We ran rev-vdW-DF2 on Mo<sub>3</sub>Se<sub>8</sub>Zr [R-3m, No. 166] and found that its atomic volume is 21.4 Å³/atom.